Calculated properties

Within r2SCAN+U+rVV10, KCoScCl6 (C2) is found to have an effective density of valence states at 300 K of 3.6e+20 per cm³, a distance to the next valence band of its spin of 0.01 eV and a distance to the valence top of the other spin of 0.06 eV.

Within r2SCAN+rVV10, Ag2HgGeSe2S2 (C2) is found to have a bulk modulus of 41 GPa.

Pd3Ag (Pmm2) was studied in DFT (r2SCAN), where its interband ε2 (0.5 eV) equals 95, its interband ε2 (0.75 eV) equals 51, its interband ε2 (1 eV) equals 35, its interband ε2 (1.25 eV) equals 27, its interband ε2 (1.5 eV) equals 22 and its interband ε2 (2 eV) equals 16.

Within DFT (r2SCAN), monoclinic double perovskite Sr2ScNbO6 is found to have an elastic constant (C46) of 0.8 GPa.

Within DFT (r2SCAN), Mg4PtAg2 (R-3m) is found to have a mean Bader charge (Mg) of 1.53 e, a mean Bader charge (Pt) of -2.44 e and a mean Bader charge (Ag) of -1.84 e.

Within DFT (r2SCAN), BaMg2(PO4)2 (P-3) is found to have an energy above hull of 26 meV/atom, a cohesive energy of 5.63 eV/atom and a density of 3.13 g/cm³.

Within DFT (r2SCAN), TaNb6Pt (Amm2) is found to have an absorption of a small sphere in water (400 to 700 nm) of 13 μm²/μm³ and an absorption of a small sphere in water (700 to 1350 nm) of 2.6 μm²/μm³.

Within DFT (r2SCAN), Ti8V2Ir (C2/m) is found to have a field gradient Vzz (V) of 1.47 ×10²¹ V/m², a field gradient's asymmetry (V) of 0.46, a quadrupole coupling size (V) of 1.85 MHz and a highest NQR line (V) of 0.388 MHz.

Within DFT (r2SCAN), SrLaCuS3 (Cmcm) is found to have an electron effective mass of 0.75 m_e.

Within r2SCAN+U, Ba2MnSi2O7 (P-421m) is found to have an electrons per atom (filled shells, Ba 5p) of 5.9, a band centre from the valence band top (filled shells, Ba 5p) of -11.34 eV, an electrons per atom (filled shells, Mn 3d) of 5.2, a band centre from the valence band top (filled shells, Mn 3d) of -2.07 eV, an electrons per atom (filled shells, Si 3p) of 0.9 and a band centre from the valence band top (filled shells, Si 3p) of -4.87 eV.

Within r2SCAN+rVV10, Tb6IrBr10 (P-1) (remark: 4f levels left out) is found to have an energy above hull of 0.0 meV/atom, a density of 6.13 g/cm³, a net moment without 4f moments of 1 μB per formula unit and a formation energy with spin-orbit coupling of -1.872 eV/atom.

La3Mo2O10 (P1) was studied in hybrid DFT (HSE06), where its computed least direct gap equals 1.60 eV.

LiTl2MoCl6 (R-3m) was studied in r2SCAN+U+rVV10, where its band centre from the valence band top (filled shells, Cl 3p) equals -2.32 eV.

Within DFT (r2SCAN), Ca2Zn2Ga (Immm) is found to have a plasma frequency of 4.49 eV, a rms Fermi velocity of 6.80 ×10⁵ m/s, a resistivity times mean free path of 17.4 ×10⁻¹⁶ Ω m², a lowest plasma frequency of 3.81 eV, a highest plasma frequency of 5.04 eV and a resistivity times mean free path along best axis of 14.4 ×10⁻¹⁶ Ω m².

BaRhS2 (Cmcm) was studied in r2SCAN+rVV10, where its mean Bader charge (Ba) equals 1.50 e, its mean Bader charge (Rh) equals 0.31 e and its mean Bader charge (S) equals -0.91 e.

Within r2SCAN+rVV10, Ba5Bi4 (Cmce) is found to have a mean Bader charge (Ba) of 1.24 e and a mean Bader charge (Bi) of -1.55 e.

SrMg4Au (Pmma) was studied in DFT (r2SCAN), where its reflectance (450 nm) equals 74 %, its reflectance (550 nm) equals 73 %, its reflectance (633 nm) equals 72 % and its reflectance (650 nm) equals 73 %.

Zr2Zn2In (P4/mbm) was studied in DFT (r2SCAN), where its mean Bader basin volume (Zr) equals 16.4 Å³, its mean Bader basin volume (Zn) equals 18.8 Å³ and its mean Bader basin volume (In) equals 24.4 Å³.

Zr2Co12B7 (P-6) was studied in DFT (r2SCAN), where its nearest neighbours (Co–B) equals 1.97 Å and its nearest neighbours (Zr–B) equals 2.59 Å.

Within DFT (r2SCAN), Ca3YIn12 (P4/mmm) is found to have a plasma frequency of 6.08 eV, a rms Fermi velocity of 9.05 ×10⁵ m/s, a resistivity times mean free path of 12.9 ×10⁻¹⁶ Ω m², a lowest plasma frequency of 5.83 eV, a highest plasma frequency of 6.20 eV and a resistivity times mean free path along best axis of 12.3 ×10⁻¹⁶ Ω m².

V2MoRu (P4/mmm) was studied in DFT (r2SCAN), where its colour CIELAB (L*) equals 82, its colour CIELAB (a*) equals 1, its colour CIELAB (b*) equals 1 and its colour CIELAB (C*) equals 2.

Within r2SCAN+U+rVV10, Cs2MoI5Br (I4mm) is found to have a field gradient Vzz (Cs) of 2.09 ×10²¹ V/m², a field gradient's asymmetry (Cs) of 0.92, a quadrupole coupling size (Cs) of 0.173 MHz, a highest NQR line (Cs) of 0.034 MHz, a field gradient Vzz (Mo) of -4.38 ×10²¹ V/m² and a field gradient's asymmetry (Mo) of 0.00.

Within r2SCAN+rVV10, C13H8BrClFNO (P-1) is found to have a field gradient Vzz (Cl) of 35.3 ×10²¹ V/m², a field gradient's asymmetry (Cl) of 0.10, a quadrupole coupling size (Cl) of 69.8 MHz, a highest NQR line (Cl) of 35.0 MHz, a field gradient Vzz (F) of 27.3 ×10²¹ V/m² and a field gradient's asymmetry (F) of 0.18.

GdPd3 (Pm-3m) was studied in DFT (r2SCAN), where its electrons per atom (filled shells, Gd 5d) equals 2.0, its band centre from the Fermi level (filled shells, Gd 5d) equals -2.82 eV, its electrons per atom (filled shells, Gd 4f) equals 7.1, its band centre from the Fermi level (filled shells, Gd 4f) equals -4.54 eV, its electrons per atom (filled shells, Pd 4d) equals 9.3 and its band centre from the Fermi level (filled shells, Pd 4d) equals -2.54 eV.

Zr6Rh5Cu (Immm) was studied in DFT (r2SCAN), where its volume equals 17.6 Å³/atom.

Within DFT (r2SCAN), ZnMnSeS (R3m) is found to have a shear modulus of 23.2 GPa, a Young's modulus of 61.9 GPa, a Poisson ratio of 0.34, a density of 4.33 g/cm³, a hydrostatic bulk modulus of 63.1 GPa and a universal anisotropy index of 0.87.

Ni2RhCu (I4/mmm) was studied in hybrid DFT (HSE06), where its computed band gap equals 0.00 eV.

Hf3Ir2Au3 (P-62m) was studied in DFT (r2SCAN), where its states at the Fermi level per eV per atom of its element (Hf 5d) equals 0.72, its states at the Fermi level per eV per atom of its element (Ir 5d) equals 0.20 and its states at the Fermi level per eV per atom of its element (Au 5d) equals 0.12.

Na6GeI8 (Fm-3m) was studied in r2SCAN+rVV10 shifted to the HSE06 gap, where its onset of direct absorption at 10 per μm equals 3.87 eV, its direct absorption at 589 nm equals 0.00 per μm and its efficiency of an ideal solar cell 0.5 μm thick by direct absorption equals 0.3 %.

PdPt2Bi4 (C2/m) was studied in r2SCAN+rVV10, where its volume equals 24.5 Å³/atom.

LaNi2SnSb (P4/nmm) was studied in DFT (r2SCAN), where its mean Bader charge (La) equals 1.53 e, its mean Bader charge (Ni) equals -0.51 e, its mean Bader charge (Sn) equals -0.28 e and its mean Bader charge (Sb) equals -0.22 e.

SrMgIn (P-62m) was studied in DFT (r2SCAN), where its nearest neighbours (Mg–In) equals 3.06 Å and its nearest neighbours (Sr–In) equals 3.41 Å.